Simulation summary

- substrate-free HfO2 film 8 cation layers thick, cut parallel to the (011) plane of the monoclinic P21/c crystal, after adsorption of 1 H2O per 37 Å² on each of the two surfaces: r2SCAN+rVV10 (remark: not checked against measurements) effective coordination number in cation layer 1 from the surface, averaged over both faces 5.8, effective coordination number in cation layer 2 from the surface, averaged over both faces 6.7, effective coordination number in cation layer 3 from the surface, averaged over both faces 6.8, effective coordination number in cation layer 4 from the surface, averaged over both faces 6.7
- free-standing (001) slab of tetragonal (P42/nmc) Hf0.5Zr0.5O2 with 12 cation layers, pristine surface, alternating planes of hafnium and zirconium, indexed using lattice parameters 3.6, 3.6 and 5.2 Å: r2SCAN+rVV10 (remark: not checked against measurements) effective coordination number in cation layer 1 from the surface, averaged over both faces 4.7, effective coordination number in cation layer 2 from the surface, averaged over both faces 5.9, effective coordination number in cation layer 3 from the surface, averaged over both faces 6.4, effective coordination number in cation layer 4 from the surface, averaged over both faces 6.6, effective coordination number in cation layer 5 from the surface, averaged over both faces 6.7, effective coordination number in cation layer 6 from the surface, averaged over both faces 6.7